DFT results

1. amorphous In-Ga-Zn oxide (In:Ga:Zn = 3:1:2), In atom (neighbours O at 2.08, 2.14, 2.16, 2.18 and 2.25 Å; nearest metal In at 3.27 Å; 4.51 Å from the defect) at an O vacancy (charge +1; the missing O was bonded to 2 In and 1 Ga; nearest metals In at 1.9 Å, In at 2.1 Å, Ga at 2.3 Å, In at 3.3 Å and In at 3.7 Å): LAK on r2SCAN geometries (remark: a learned potential made the glass; it may ionize in a larger cell; this form is never the stable one in HSE06) s-like net spin within the atom's PAW radius 0.004 electrons, on-site p spin magnetisation within the PAW radius 0.002 electrons, atomic d spin population ρd within the PAW radius 0.001 electrons
2. anatase TiO2, (100) film at +2% biaxial strain, space group Imma, the ideal anatase cell's axes, single domain at 0 K and fixed strain: LDA (remark: the same calculation in r2SCAN+rVV10 missed its lab check) isotropic average of the static dielectric tensor 51.0, static dielectric constant perpendicular to the film 44.4, zero-frequency relative permittivity along a 44.4, static κ along the b axis 80.4, zero-frequency relative permittivity for E ∥ c 28.1
3. MgO (Fm-3m), primary O recoil, PKA bonded to 6 Mg, 184-atom supercell, 0 K, recoil along [-0.73 -0.14 -1], 37° from the direction to a bonded neighbor, impact parameter 0.6 Å relative to the O atom 2.9 Å ahead: r2SCAN molecular dynamics highest kinetic energy reached by any atom except the primary knock-on atom after a recoil of 11.9 eV 1.9 eV, highest kinetic energy reached by any atom except the primary knock-on atom after a recoil of 17.2 eV 2.6 eV, highest kinetic energy reached by any atom except the primary knock-on atom after a recoil of 20.6 eV 3.0 eV, highest kinetic energy reached by any atom except the primary knock-on atom after a recoil of 24.8 eV 3.8 eV, highest kinetic energy reached by any atom except the primary knock-on atom after a recoil of 27.1 eV 5.6 eV, highest kinetic energy reached by any atom except the primary knock-on atom after a recoil of 29.7 eV 7.7 eV
4. ZrO2:Tm (18.8 cat%) in the monoclinic P21/c phase with compensating V_O on 4.69% of sites, fully relaxed, single Zr26Tm6O61 SQS: r2SCAN+rVV10 (remark: not checked against measurements; the monoclinic phase is strongly distorted) one third of the trace of the optical dielectric tensor 4.65
5. a-Al2O3 (7.2 OH/nm²), reaction O-[C3H9Si]* + MoO2Cl2 → O-MoOCl2(O[C3H9Si])* at a full inhibitor layer of (diethylamino)trimethylsilane (bound by SiMe3(NEt2) + H* → SiC3H9* + C4H11N; 2.7 per nm²), 1.11 nm² surface unit cell: optB88-vdW//r2SCAN+rVV10 (remark: not checked against measurements; one patch of a glass that a learned potential made; the slab has a lower form) transition-state energy referenced to the reactants at infinite separation 0.72 eV, Ea from the adsorbed state 1.35 eV, ΔE, separated reactants → adsorbed products -0.54 eV
6. elementary step CH3C(O)NC* + O* → CH2C(O)NC* + OH* on Ru(10-15): harmonic transition-state theory on r2SCAN+rVV10//rev-vdW-DF2 (remark: the same calculation in rev-vdW-DF2 missed its lab check on barriers; the barrier may be too low, as DFT didn't follow the whole path) log10 of the forward rate constant in s⁻¹ at 200 °C, per site at unit coverages -2.1, log10 of the forward rate constant in s⁻¹ at 300 °C, per site at unit coverages 0.4, log10 of the forward rate constant in s⁻¹ at 400 °C, per site at unit coverages 2.1, log10(k_rev/s⁻¹) at 300 °C, per site at unit coverages 1.0
7. SiO2 in the amorphous state, one H2 molecule, lowest-energy site in one cell, centered 3.06 Å from the nearest atom of the pristine glass, shortest contact H–O 2.78 Å: r2SCAN+rVV10 (remark: not checked against measurements; a learned potential made the glass) ΔE_sol (free gas → dissolved state, negative if exothermic) -0.14 eV, ΔZPE of dissolution 0.05 eV
8. Al2O3 on Al0.25Ga0.75N(0001), O atom (bonded to 3 Al at 1.76 to 1.86 Å; 2.9 Å from the defect's centre; 1.3 Å into the amorphous Al2O3 from the interface at the N face (000-1) of Al0.25Ga0.75N) at an O vacancy (charge 0; 3.9 Å into the amorphous Al2O3 from the interface at the N face (000-1) of Al0.25Ga0.75N) in a stack: r2SCAN ΔSCF on HSE06 geometries (remark: atoms' shifts narrowly missed their lab check; one small model of the interface; the glass has partly ordered) defect-induced shift in the O 1s binding energy of the same atom -0.33 eV
9. the gas-phase dissociative ionization e⁻ + BCl2(OH) → BCl(OH) + Cl⁺ + 2 e⁻: B2GP-PLYP-D3(BJ)//ωB97X-D3(BJ) (remark: not checked against measurements) thermodynamic threshold energy at 0 K 17.95 eV
10. W (Im-3m), randomly distributed substitutional P on W sites, 6.0 defects per 100 lattice sites: GGA-PBEsol density 18.9 g/cm³, relative volume difference from the pristine crystal with the same number of sites (uncertain by 0.5 percentage points or more) -1.4 %
11. CaAg (Cmcm): r²SCAN (remark: not checked against measurements) ħ²ω_p² (Drude, E ∥ a) 19.5 eV², squared Drude plasma frequency (ħω_p)² along b 21.5 eV², squared Drude plasma frequency (ħω_p)² along c 35.9 eV²
12. (Ga, Nb):Hf0.5Zr0.5O2, antipolar orthorhombic Pbca, Ga/(all cations) = 12.5%, Nb/(all cations) = 12.5%, fully relaxed, single Hf12Zr12Ga4Nb4O64 SQS: r2SCAN+rVV10 (remark: not checked against measurements) energy relative to the polar orthorhombic Pca2_1 phase 14.6 meV per formula unit
13. half-Heusler MgPdSb (F-43m), (001) top surface, current in that plane and perpendicular to [110], single crystal with fully diffuse surfaces: r2SCAN + a Boltzmann size-effect model (remark: not checked against measurements; its bulk resistivity comes from a calculation that missed its lab check) ρ_film (5 nm, 295 K) 21.1 micro-ohm cm, ρ_film (10 nm, 295 K) 16.0 micro-ohm cm, ρ_film (20 nm, 295 K) 13.1 micro-ohm cm
14. amorphous oxide with a metal composition of In:Ga:Zn = 1:3:6, O atom (bonded to 1 In, 1 Ga and 2 Zn at 1.81 to 2.49 Å), defect-free, melt-quenched sample 4: r²SCAN (remark: such values missed their lab check; a learned potential made the glass) ¹⁷O NMR quadrupolar coupling parameter C_Q -2.07 MHz, EFG tensor asymmetry 0.47
15. amorphous In-Ga-O with In:Ga = 1:5, Ga atom (neighbours O at 1.88, 1.89, 1.97 and 2.02 Å; H at 1.68 Å; nearest metal Ga at 2.96 Å; 1.68 Å from the defect) at an O vacancy holding two H (charge +1; as two H on metals; the missing O was bonded to 1 In and 3 Ga; nearest metals Ga at 2.1 Å, Ga at 2.3 Å, In at 2.3 Å, Ga at 2.9 Å and In at 3.6 Å): HSE06 on r2SCAN geometries (remark: a learned potential made the glass; the structure isn't a minimum in HSE06; this form is never the stable one in HSE06) s-like net spin within the atom's PAW radius 0.001 electrons, on-site p spin magnetisation within the PAW radius 0.002 electrons, atomic d spin population ρd within the PAW radius 0.000 electrons
16. scission of chemisorbed CH2OH into adsorbed HCHO and adsorbed H on CsCl-type RuSi(110) with Ru/Si termination: RPBE//rev-vdW-DF2 (remark: not checked against measurements) reaction energy for separately adsorbed reactants and products -0.18 eV
17. wz-Al0.67Sc0.33N:Ca,Ti with 2.08% Ca and 2.08% Ti as percentages of all cation sites, stress-free, Al30Sc16TiCaN48 SQS supercell, one configuration, monodomain: r2SCAN+rVV10 (remark: not checked against measurements) e33 2.63 C m⁻², e31 -0.70 C m⁻², e15 -0.25 C m⁻², effective e31 of a clamped film -2.48 C m⁻²
18. elementary step CH2NH2* → CHNH2* + H* on the Si-terminated (011) surface of MnP-type RhSi (axes b < a < c): harmonic transition-state theory on rev-vdW-DF2 (remark: this method missed its lab check on barriers) log10(k1/s⁻¹), forward step, T = 200 °C 6.6, log10(k1/s⁻¹), forward step, T = 300 °C 7.9, log10(k1/s⁻¹), forward step, T = 400 °C 8.7, log10(k_rev/s⁻¹) at 300 °C, per site at unit coverages 9.7
19. F on O's site in amorphous Ga-Zn oxide (Ga:Zn = 2:1), at an O site originally bonded to Ga at 1.85 Å, Ga at 1.90 Å, Ga at 1.90 Å, Fermi level at the conduction band minimum, against ½F2 and ½O2: r²SCAN (remark: a learned potential made the glass; not checked against measurements; one site in one model) defect formation energy, q = +1 -0.12 eV, defect formation energy, q = -1 0.49 eV
20. gas-phase dissociative electron attachment e⁻ + CuCp(NH3) → Cu(NH3)⁻ + Cp: r2SCAN-D4//ωB97X-D3(BJ) (remark: not checked against measurements) thermodynamic threshold energy at 0 K 2.84 eV
21. a-HfO2 (6.7 OH/nm²), reaction O-[C4H12NSi]* + HfCp(NMe2)3 → O-Hf(C5H5)(NMe2)2* + [C4H12NSi]NMe2 (HfCp(NMe2)3 = (cyclopentadienyl)tris(dimethylamido)hafnium) at a full inhibitor layer of bis(dimethylamino)dimethylsilane (bound by SiMe2(NMe2)2 + H* → SiC4H12N* + C2H7N; 1.7 per nm²), 1.19 nm² periodic slab, gas held at 10 Pa: transition-state theory on ωB97M-V//r2SCAN+rVV10 (remark: not checked against measurements; a higher saddle may lie on the way; an unconfirmed saddle; one patch of a glass that a learned potential made; other bonds change too; with estimated vibrations) log10 of the forward rate constant from the adsorbed state (s⁻¹) at 250 °C -10.1
22. elementary step chain-C6* → CCCCC* + C* on NiSi2(111) (Si termination), chain-C6: a chain of bare carbon atoms: harmonic transition-state theory on r2SCAN+rVV10//rev-vdW-DF2 (remark: the same calculation in rev-vdW-DF2 missed its lab check on barriers; the surface itself rearranges; no saddle, and the path may rise further) log10(k1/s⁻¹), forward step, T = 200 °C -4.7, log10(k1/s⁻¹), forward step, T = 300 °C -1.1, log10(k1/s⁻¹), forward step, T = 400 °C 1.4, log10(k_rev/s⁻¹) at 300 °C, per site at unit coverages 13.1
23. monoclinic ZrO2 (P2_1/c), Fe replacing Zr (Fe_Zr): DD-RSH-CAM (remark: less sure for a partly filled d or f shell; a charge may not be stable; this method missed its lab check) (+/0) charge transition level above the VBM 1.34 eV, donor ionization energy (+/0) 4.95 eV, acceptor ionization energy (0/-) 1.54 eV, (0/-) charge transition level below the CBM 4.74 eV
24. GaN(0001), with H on three in four of the top Ga atoms, band of the Ga-H stretch of GaH bonded to three N (9 modes per cell), 1.0 nm² supercell: GGA-PBEsol (remark: not checked against measurements; the slab has an unscreened polarization field) infrared intensity I⊥ (per cell, field perpendicular to the surface plane) 210 km/mol